Simulation summary

crystal, symmetry, case, theory, remark, surface formation energy [J/m2]
V2Al3, P4132, "(001) surface, 10.0 Å film", r2SCAN+D3(BJ)-ATM, -, 2.02
MgCd2STe2, "P3m1, No. 156", "(11-20) face, film thickness 4.4 Å", SG4, doubtful: it includes the strain energy of another functional's geometry, 0.22
CaZnSbH, "R-3m, No. 166", "(11-20) face, film thickness 10.8 Å", TM, doubtful: it includes the strain energy of another functional's geometry, 0.61
Zr4Ru, "I4/m, No. 87", "(101) face, film thickness 12.1 Å", PET-OMAD-S (machine-learned potential), -, 2.04
Pb4SSeTe2, "C2/m, No. 12", "(010) face, film thickness 11.0 Å", PET-MAD-S 1.6 (machine-learned potential), -, 0.43
Zr4IrPt, "P4/mcc, No. 124", "(101) face, film thickness 8.4 Å", HSE06, doubtful: it includes the strain energy of another functional's geometry, 1.82
TaPtAl, F-43m, "(110) surface, 6.4 Å film", r2SCAN, -, 2.57
Pd3ZnIn2, "P4/mmm, No. 123", "(101) face, film thickness 12.0 Å", r2SCAN+SOC, doubtful: it includes the strain energy of another functional's geometry, 1.31
CdSnZnO3, "P21/m, No. 11", "(010) face, film thickness 6.6 Å", r2SCAN+D3(BJ), -, 0.82
Sc5Ru4Rh, "P4/mmm, No. 123", "(110) face, film thickness 4.5 Å", PBEsol, -, 1.93
LaY2In6, "P6/mmm, No. 191", "(10-10) face, film thickness 14.7 Å", PET-OMAD-S (machine-learned potential), -, 0.68
Sc4Ni2GaGe4, "C2/m, No. 12", "(110) face, film thickness 7.6 Å", r2SCAN, -, 1.78
InAl2As2Sb, I-4m2, "(100) surface, 8.5 Å film", HSE03, doubtful: it includes the strain energy of another functional's geometry, 0.61
VCr3, "Cmcm, No. 63", "(001) face, film thickness 8.1 Å", LDA, doubtful: it includes the strain energy of another functional's geometry, 3.66
Rb2SrSnTe4, "I-42m, No. 121", "(001) face, film thickness 15.9 Å", PBEsol, -, 0.45
Mg2La3In4, C2/m, "(001) surface, 17.2 Å film", r2SCAN+SOC, doubtful: it includes the strain energy of another functional's geometry, 0.73
Pb3SnSSe3, "Cm, No. 8", "(010) face, film thickness 4.2 Å", HSE06, -, 0.15
Hg2Zn3Se3Te2, "Cm, No. 8", "(010) face, film thickness 4.2 Å", PET-OMAD-S (machine-learned potential), -, 0.21
Ta3WMo2, P4/mmm, "(101) surface, 6.1 Å film", EAM (force field), -, 2.56
ScRh2Si2, "I4/mmm, No. 139", "(100) face, film thickness 3.9 Å", r2SCAN+rVV10, doubtful: it includes the strain energy of another functional's geometry, 2.23
RuPS, P21/c, "(001) surface, 5.4 Å film", r2SCAN, doubtful: it includes the strain energy of another functional's geometry, 0.99
Ni3Te2Se4, "C2/m, No. 12", "(010) face, film thickness 3.7 Å", SevenNet-l3i5 (machine-learned potential), -, 0.35
MoRh2Zn, "P4/mmm, No. 123", "(110) face, film thickness 3.9 Å", r2SCAN+rVV10, doubtful: it includes the strain energy of another functional's geometry, 2.74
Zr3Mn3Ge2Si, "P-62m, No. 189", "(10-10) face, film thickness 11.3 Å", PBEsol, -, 2.31